First-principles data

[SCAN] Ca2In6SiGe (Amm2): electronic DOS in a window of about ±0.2 eV centered on the Fermi energy = 0.310 states/eV per atom
[DFT (r2SCAN)] tetragonal Nb2MoCu (P4/mmm): B_0 = 195 GPa
[DFT-PBEsol] tetragonal RbKCdO2 (I4mm): hole effective mass m_h* harmonically averaged over directions = 1.970 m_e, polycrystalline shear modulus in the Voigt-Reuss-Hill approximation = 12.93 GPa, Hill Young's modulus E_H = 33.89 GPa, c11 = 39.11 GPa, c12 = 16.32 GPa
[HISS] monoclinic C8H10Sb2 (P21/c): calculated direct gap E_g,dir = 0.370 eV, hole effective mass m_h* harmonically averaged over directions = 0.664 m_e
[DFT (r2SCAN)] trigonal ZnS (P3m1): m_e* = 0.20 m_e [lab value: ZnS (phase not stated): electron mass = 0.28 m_e (300 K)]
[DFT-PBEsol] PbBrCl (Cmmm) (remark: without LO-TO splitting): highest optical phonon frequency at Γ = 218 1/cm
[HSE06+BSE] triclinic C2H5NO2 (P1), at 4 GPa: electron–hole binding energy of the lowest direct excitonic state = 3.089 eV, first bright exciton energy E_X = 5.973 eV, refractive index at 589 nm including excitonic effects = 1.768
[PBEsol+DMFT] orthorhombic Nb2SeS (Pmm2), Pmm2 order with 50% unlike pairs: largest paramagnetic-state d-shell local moment at long times = 0.115 Bohr magnetons, maximum instantaneous local moment of a d shell = 1.729 Bohr magnetons, quasiparticle mass enhancement = 1.123
[DFT-PBEsol] tetragonal Sc2CoAl (P4/mmm): K_u = 0.029 MJ/m³, orbital moment m_orb of the most strongly magnetic element = 0.036 Bohr magnetons, ν_VRH = 0.282, polycrystalline longitudinal sound velocity = 6.079 km/s, S-wave velocity of the polycrystalline material = 3.351 km/s, θ_D from the mean sound velocity = 433.5 K
[hybrid DFT (HSE06)] tetragonal FeCu12In3 (P4/mmm): calculated bandgap = 0.00 eV
[DFT (LDA)] tetragonal Y2CoPdC (P4/mmm), +2% biaxial strain in the (001) plane, other dimensions held: electronic DOS in a window of about ±0.2 eV centered on the Fermi energy = 0.487 states/eV per atom
[rMS-RPBEl] Zn2Si2PSb2As (P1), P1 order with 67% unlike pairs (remark: doubtful: it includes the strain energy of another functional's geometry): E − E(C2 ordering) = -25.41 meV atom⁻¹
[hybrid DFT (HSE06)] tetragonal LaSnO2Br (I4mm): calculated bandgap = 3.17 eV
[MS2] hexagonal Nb2SSi (P63/mmc): ΔE_f = -0.48 eV atom⁻¹
[hybrid DFT (HSE06)] monoclinic BaMnBi2O8 (C2/m): ΔE_f = -1.23 eV atom⁻¹
[mBEEF] GdMnRuGe2 (I-4m2): electronic DOS in a window of about ±0.2 eV centered on the Fermi energy = 0.282 states/eV per atom, spin polarization near the Fermi level = -33.58 %, max. atomic spin moment m_s = 6.977 Bohr magnetons